formula, symmetry, method, mean plasma frequency [eV]
CeIr3, "R-3m, no. 166", "r²SCAN, from the Fermi surface", 2.28
Co6Al19, "C2/m, no. 12", "r²SCAN, from the Fermi surface", 2.54
Ho3Fe2Ni7, "R-3m, no. 166", "r²SCAN, from the Fermi surface", 2.02
CaCu5, "P6/mmm, no. 191", "r²SCAN, from the Fermi surface", 6.49
FeCo2, "P4/mmm, no. 123", "r²SCAN, from the Fermi surface", 6.90
Ca5Ni17Ge8, "Amm2, no. 38", "r²SCAN, from the Fermi surface", 2.44
Y2Cu3Si, P21/m, "r²SCAN, from the Fermi surface", 3.25
NdCu4Si2, "Cmmm, no. 65", "r²SCAN, from the Fermi surface", 5.99